Simulation summary

RPBE on rescaled rev-vdW-DF2 geometries run on diffusion of subsurface O toward the Si-terminated C54-TiSi₂(111) surface, axes a < b < c, the most weakly bound atom of an adsorbed layer of 4.4 O atoms/nm² (3 per cell), with the others left on the surface, from its most stable site 2.15 to 4.3 Å deep to that up to 2.15 Å deep (remark: not checked against measurements; the clean surface is partly reconstructed; not the effective barrier, as the route passes a lower minimum that would trap the atom) finished: energy of the saddle point relative to the starting site (without zero-point energy) = 0.45 eV
r2SCAN ΔSCF on HSE06 geometries run on Al₂O₃ on InGa₃Zn₂O₈ (both amorphous), O atom (bonded to 2 Ga at 1.84 to 1.93 Å and 1 In at 2.16 Å; 1.5 Å from the defect's centre; 6.6 Å into the amorphous InGa3Zn2O8 from the interface) at an O vacancy (charge +2; 6.5 Å into the amorphous InGa3Zn2O8 from the interface) in a stack (remark: atoms' shifts narrowly missed their lab check; one small model of the interface; includes a wider rearrangement of the stack; atoms move off their sites) finished: core-level O 1s binding-energy shift (relative to the same atom without the defect) = 0.51 eV
PBEsol run on bare W(110), band of the antisymmetric Ru-C stretch of CH2 bonded to C and Ru (mixed with the skeletal bend at C bonded to three C and Ru; torsion of CH3 bonded to C; 2 modes per cell) at the reacting site after the step Ru(dmbd)(CO)3 → Ru(dmbd)(CO)2* + CO* (dmbd = 2,3-dimethylbutadiene), 1.1 nm² cell (remark: the product may have lower forms) finished: mean length of the stretching bonds = 2.194 Å
LAK on r2SCAN geometries run on amorphous oxide with a metal composition of In:Ga:Zn = 3:2:1, O atom (bonded to 2 In and 1 Ga at 1.83 to 2.22 Å), no defects, quench #3 (remark: such values missed their lab check; a learned potential made the glass) finished: quadrupole coupling C_Q of ¹⁷O = 3.90 MHz
r2SCAN run on ScN (scandium(III) nitride) (Fm3̄m, no. 225), pure shear stress on the (111) plane in the [112̄] direction (remark: on a k-mesh that may miss the band edges; past the first instability in r2SCAN) finished: computed band gap (at 31.5% shear strain) = 0.00 eV, computed band gap (at 35% shear strain) = 0.00 eV, computed band gap (at 38.5% shear strain) = 0.00 eV, computed band gap (at 42% shear strain) = 0.00 eV, computed band gap (at 45.5% shear strain) = 0.00 eV, computed band gap (at 49% shear strain) = 0.00 eV
r2SCAN run on interstitial Si near the interface of SiO2 on Si(001) (model 3), interface 1, 2.3 Å into a-SiO₂, charge +2: bonded to 2 O + 2 Si, charge -2: bonded to 3 Si (remark: one site in one model; shallow levels aren't counted; includes a wider rearrangement of the stack; the defect moves or rebonds away from this site) finished: stable charge across the gap of Si = 0.00 e
r2SCAN run on aluminum substituted for silicon at the (114)[11̄0] symmetrical tilt grain boundary in C11b-structured WSi₂, 1 solute atom per 0.82 nm² (remark: not checked against measurements) finished: free-surface segregation energy from a substitutional site in bulk WSi2 (negative if bound) (solute at its most stable site on either fracture surface) = 0.20 eV
HSE06 run on anatase TiO2 (I41/amd), vanadium (V, which isn't a vacancy) on Ti's site, charge 0, spin 1/2, about Cs symmetry, nucleus: V with 6 O at 1.77 to 2.08 Å, part of the defect and with the most spin (remark: transition-metal guests' couplings missed their lab check; the orbital term is left out, and may be large) finished: principal ⁵¹V hyperfine value (smallest in size) = -17.6 MHz, principal ⁵¹V hyperfine value (middle in size) = -21.6 MHz, principal ⁵¹V hyperfine value (largest in size) = -355 MHz, core-polarization part of the isotropic ⁵¹V hyperfine coupling = -248 MHz
PBEsol run on H diffusion along the Σ5 (001) twist grain boundary in bcc Mo (remark: the same calculation in r2SCAN missed its lab check) finished: activation energy including any defect formation (along [310]) = 0.42 eV, activation energy including any defect formation (along [-130]) = 0.42 eV, activation energy in the easiest direction minus the bulk's = 0.25 eV, activation energy in the easiest direction minus the bulk's, plus the segregation energy = -0.71 eV
PBEsol (partly with r2SCAN force constants) + T-matrix run on BN (F-43m), interstitial C, charge -1, 1 unpaired electron (remark: not checked against measurements; the defect's scattering is probably a little low; a charged defect's resonance can depend on the cell's size; leaves out scattering by the defect's spin or reorientation; from a small supercell, whose images affect the defect strongly) finished: lowest resonant phonon-scattering frequency (sharp or broad, from the scattering phase shifts) = 7.0 THz
LAK on r2SCAN geometries run on a-GaZnO (Ga:Zn = 1:1), Zn atom (neighbours O at 1.91, 2.01 and 2.06 Å; H at 1.64 Å; nearest metal Zn at 2.87 Å; 1.64 Å from the defect) at an O vacancy holding one H (charge -1; as H on metal; the missing O was bonded to 2 Ga and 1 Zn; nearest metals Ga at 1.4 Å, Ga at 2.0 Å, Zn at 2.0 Å, Ga at 3.3 Å and Ga at 3.5 Å) (remark: such values missed their lab check; a learned potential made the glass; metals trap two of the electrons; includes a lasting rearrangement of the glass) finished: quadrupole coupling C_Q of ⁶⁷Zn = -24.9 MHz, field-gradient asymmetry η = 0.71
r2SCAN run on NiAl (CsCl prototype), Σ3 (111)[11̄0] symmetric tilt grain boundary, Zn on Ni site, solute on the Ni site 1.2 Å away from the interface plane, boundary area of 0.57 nm² per solute atom (remark: not checked against measurements) finished: segregation energy from a substitutional site in bulk NiAl (negative if bound) = -0.52 eV